Simulation summary

MoO* dissociation to Mo* and O* on Mo(110) at a preadsorbed C coverage of 7.1 nm⁻², slab area 1.12 × 10⁻¹⁴ cm² per cell by r2SCAN+rVV10//rev-vdW-DF2 (remark: this method puts whole depositions too far uphill; the surface itself rearranges; the layer rearranges into a higher form than its reference, and a lower one may exist; the layer rearranges into a lower form than its reference; the layer has a lower arrangement that the search missed; the search may have missed a lower arrangement of the layer; may include a further rebuilding of the surface) => reaction energy at infinite separation of the adsorbed species -0.18 eV
Langmuir–Hinshelwood step acac(a) + CH$_{3}$OH(a) → Hacac(a) + CH$_{3}$O(a) over Ru(0001), Hacac: acetylacetone (enol), acac: acetylacetonate by RPBE//rev-vdW-DF2 (remark: not checked against measurements) => reaction energy at infinite separation of the adsorbed species 0.02 eV